DFT results

RbCu2F5 (C2/c) by DFT-r2SCAN -> total magnetic moment per atom 0.00 μ_B/atom
VNaCl3 (#63) by DFT-PBE -> total magnetic moment per atom 0.00 μ_B/atom
Na2GeO3 (#36) by DFT-HSE06 -> total magnetic moment per atom 0.00 μ_B/atom
KSbKr2F6 (#225) by DFT-r2SCAN -> total magnetic moment per atom 0.00 μ_B/atom
CaBaI3 (#36) by r2SCAN+rVV10 -> total magnetic moment per atom 0.00 μ_B/atom
CrSeCl (#198) by DFT-PBE -> total magnetic moment per atom 1.00 μ_B/atom
CuCo3Mg2 (#194) by DFT-PBE -> total magnetic moment per atom 0.65 μ_B/atom
MgTi(BO3)2 (R-3) by DFT-HSE06 -> total magnetic moment per atom 0.00 μ_B/atom
H5O2I (#8) by r2SCAN+rVV10 -> total magnetic moment per atom 0.00 μ_B/atom
Mg4O13S3 (#217) by DFT-PBE -> total magnetic moment per atom 0.00 μ_B/atom
rock-salt CoO (Fm-3m) by DFT-HSE06 -> total magnetic moment per atom 0.00 μ_B/atom
CrY2O6 (#68) by DFT-r2SCAN -> total magnetic moment per atom 0.00 μ_B/atom
K2PtI5 (P4/m) by r2SCAN+rVV10 -> total magnetic moment per atom 0.00 μ_B/atom
RbCsAt2 (#166) by DFT-r2SCAN -> total magnetic moment per atom 0.00 μ_B/atom
Be2Ir2Gd (#139) by DFT-r2SCAN -> total magnetic moment per atom 0.00 μ_B/atom
LaAlSiTe (P-3m1) by r2SCAN+rVV10 -> total magnetic moment per atom 0.00 μ_B/atom
CuLaOSe (#129) by DFT-PBE -> total magnetic moment per atom 0.00 μ_B/atom
sulvanite TaCu3S4 by DFT-HSE06 -> total magnetic moment per atom 0.00 μ_B/atom
InPdMg (#127) by r2SCAN+rVV10 -> total magnetic moment per atom 0.00 μ_B/atom
Al5Mo (#182) by DFT-r2SCAN -> total magnetic moment per atom 0.00 μ_B/atom
double perovskite WNiBa2O6 by r2SCAN+rVV10 -> total magnetic moment per atom 0.00 μ_B/atom
ReOF2 (#9) by DFT-r2SCAN -> total magnetic moment per atom 0.00 μ_B/atom
potassium red bronze (Mo3KO9) by r2SCAN+rVV10 -> total magnetic moment per atom 0.00 μ_B/atom
Ni3Rb2O4 (#166) by r2SCAN+rVV10 -> total magnetic moment per atom 0.00 μ_B/atom